According to r2SCAN, Mn6GeSi in P4/mmm, tetragonal has a surface energy for the energetically favored orientation and termination of 1.44 J/m2 and a work function ϕ of the energetically favoured termination of the easiest-to-form crystal face of 4.47 eV.
According to r2SCAN, the (110) surface of Be2SnSiP4 in I-4 has a surface energy of 1.1 J/m2.